Calculated properties

rev-vdW-DF2 on r2SCAN+rVV10 geometries run on BSG oxide with a 4:15 B-to-Si atomic ratio (simulation cell Si30B8O72), reaction Si-O + H2O → Si-OH + H-O of one molecule with one Si-O bond, one representative site, d(Si–O) = 1.63 Å, ∠Si–O–Si = 140°, attacked Si bound to 4 O, leaving O to 2 Si (remark: barely checked against measurements; the glass is a bond-switching model; probably about 0.2 eV too low, to judge by coupled cluster on molecules) finished: transition-state energy (relative to the free gas and the empty glass) = 1.27 eV, activation barrier (from the molecule's lowest state beside the bond) = 1.68 eV
r2SCAN+rVV10 run on slab model of the tetragonal ZrO2 (001) surface (P42/nmc, free-standing, 6 cation layers), indexed using lattice parameters 3.6, 3.6 and 5.2 Å, applied biaxial strain of -1.5%, nothing adsorbed (remark: the same calculation in HSE06 missed its lab check; the k-mesh can miss a band edge) finished: ionisation energy (from the bulk band edge, mean of both faces) = 8.15 eV
ωB97M-V//r2SCAN+rVV10 run on amorphous SiO2 with 4.1 OH/nm², reaction O-H* + HfCp(OMe)3 → O-Hf(C5H5)(OMe)2* + MeOH (HfCp(OMe)3 = (cyclopentadienyl)trimethoxohafnium) at a full inhibitor layer of bis(dimethylamino)dimethylsilane (bound by SiMe2(NMe2)2 + H* → SiC4H12N* + C2H7N; 2.1 per nm²), less one molecule per cell,, lateral cell area: 1.45 nm² (remark: not checked against measurements; one patch of a glass that a learned potential made; the reference layer relaxed to a lower form; the slab has a lower form) finished: transition-state energy (relative to the separated reactants) = -0.74 eV, activation barrier (from the adsorbed state) = 0.23 eV, shift of the transition-state energy by the inhibitor (inhibited less uninhibited surface, each at its best site) = 0.33 eV, reaction energy (from the separated reactants to the adsorbed products) = -1.14 eV, reaction energy (from the separated reactants to the separated products) = -0.71 eV
B3LYP-D4/C-PCM run on second intermediate in the aqueous cleavage of the In-O bond of In(OH)2(H2O)-OZn(OH)(H2O)2 (a cluster model of an oxide of In, Ga, Zn or Sn, such as IGZO or ITO) by HCl, 3 further explicit waters, etchant at 1 mol/L, its parts already together, a path on which the metal first binds the new group; at this point: with the bond whole and a new group other than water on the metal finished: In-O distance (bond to the leaving group) = 2.500 Å, In-Cl distance (new bond) = 2.479 Å, angle between the new bond and the bond to the leaving group = 176 degrees
rev-vdW-DF2 run on reaction MoH(NH3)Cp2* → MoHCp2* + NH3* on Mo/N-terminated β-Mo2N(001) (remark: this method missed its lab check) finished: activation barrier from the adsorbed reactant = 0.61 eV
PBEsol ΔSCF on r2SCAN+rVV10 geometries run on bare Cu(111), N atom (bonded to H and 2 C, and to Cu of the surface) of intact adsorbed HNMe2, coverage 1.14 per nm² (remark: not checked against measurements) finished: core-level N 1s binding-energy shift (relative to N bonded to H and 2 C in gaseous HNMe2, after adding the adsorbate-free surface's work function) = -0.16 eV
ωB97X-D3(BJ) run on gaseous GaMe2(acac), name: (acetylacetonato)dimethylgallium finished: Hirshfeld charge on the Ga atom = 0.49 e, Hirshfeld charge on each methyl ligand = -0.17 e, Hirshfeld charge on the acetylacetonato ligand = -0.14 e
HSE06 ΔSCF on r2SCAN+rVV10 geometries run on GaN(0001) with 75% OH and 25% H2O on the top-layer Ga sites, Mo atom (in ClMoO2; bonded to 2 O and Cl, and to 3 O of the surface) of the adsorbed product of the step O-H* + MoO2Cl2 → O-MoO2Cl* + HCl, θ = 0.95 nm⁻² (remark: its lab check passed, but had no case like this; the slab has an unscreened polarization field; the surface is metastable, as it has a lower form; the slab's own field lowers the top's lines by roughly 0.2 eV against the substrate's; its calibration, in a metal, may not carry over; the product may have lower forms; less sure, as electrons probably drifted into a level that the hole pulls down; functionals disagree widely; less sure for a transition metal in a compound) finished: core-level Mo 3d5/2 binding energy (from the vacuum level of the adsorbate-free surface, calibrated to one measured line) = 237.57 eV
PBEsol on HSE06 geometries run on 4H-silicon carbide, Fe at the Si position, 4H polytype, charge +2, spin 1, on the hexagonal site of Si, about C3v symmetry, nucleus: C with 4 Si at 1.88 to 1.90 Å, 4.74 Å from the atom with the most spin, mean of 6 alike (remark: may be spin-contaminated) finished: isotropic ¹³C hyperfine coupling a = 0.58 MHz, axial ¹³C hyperfine coupling b (A∥ = a + 2b) = -0.19 MHz, net spin on the atom (in its Voronoi cell) = -0.006 electrons
scalar-relativistic Hartree-Fock run on an isolated pair of neutral Na and Ge atoms, lowest electronic state found, head-on collision, by centre-of-mass energy (remark: not checked against measurements) finished: distance of closest approach (at 1000 eV) = 0.444 Å, distance of closest approach (at 3000 eV) = 0.2923 Å
CCSD(T)//ωB97X-D3(BJ) run on gas-phase ligand exchange between Ga(CH3)3 and SiH2I2 to form Ga(CH3)2I and SiH2ICH3 (remark: not checked against measurements; its basis overbinds saddles with such heavy atoms, so the barrier is probably too low) finished: activation enthalpy at 298 K (from separated reactants, singlet path) = 87.6 kJ/mol
rev-vdW-DF2//r2SCAN+rVV10 run on (10-10) surface of fluorinated wurtzite-type ZnO, 11.9 F atoms/nm², reaction Zn* + 2 F* + Htfac(g) → Zn vacancy + ZnF(tfac)(g) + HF(g) (tfac = trifluoroacetylacetonate) at a top Zn atom (originally bonded to 4 F and 1 O), lateral cell area of 1.34 nm² (remark: r2SCAN+rVV10 missed its lab check on which materials etch; the surface is metastable, as it has a lower form) finished: overall reaction energy per atom removed = 1.88 eV
harmonic transition-state theory on RPBE//rev-vdW-DF2 run on the reaction Ru(CH2CHCHCH2)(PhEt)* → Ru(cyclo[C(CH2CH2)CHCHCHCHCH])(CH2CHCHCH2)* + H* on Ru(10-15), PhEt: ethylbenzene (remark: DFT didn't follow the whole path; further bonds break past the saddle) finished: log10 of the forward rate constant in s⁻¹ (200 °C) = 1.4, log10 of the forward rate constant in s⁻¹ (300 °C) = 3.2, log10 of the forward rate constant in s⁻¹ (400 °C) = 4.4, log10 of the reaction probability per collision from the gas (300 °C) = 0.0
r2SCAN+rVV10 run on unsupported (100) slab of rutile TiO2 (space group P42/mnm) containing 6 cation layers, double-sided adsorption, 3 HF per side per (2×2) cell of 54 Å² (remark: not checked against measurements) finished: polar displacement of the cations relative to the anions in the film's middle (in-plane magnitude) = 0.021 Å, polar displacement of the cations relative to the anions in the film's middle (out-of-plane magnitude) = 0.000 Å
ωB97M-V/SMD//B3LYP-D4 with 12 explicit outer waters run on inner-sphere complex formation in water ([Au(H2O)4]³⁺ + Br⁻ ⇌ [AuBr(H2O)3]²⁺ + H2O) (remark: this method missed its lab check; the method's mean absolute error on like measurements is 1.8 log units) finished: log10 of the binding constant at 25 °C = 10.8, standard Gibbs energy of reaction at 25 °C = -61.4 kJ/mol
HSE06+rVV10 on r2SCAN+rVV10 geometries run on single V atom on S-deficient freestanding monolayer 1H-WS2, one S atom removed from the top surface, as adsorbed, incident from above, supercell with 80 atoms in the sheet finished: highest filled level relative to the vacuum (on the atom's side) = -5.44 eV, lowest empty level relative to the vacuum (on the atom's side) = -3.67 eV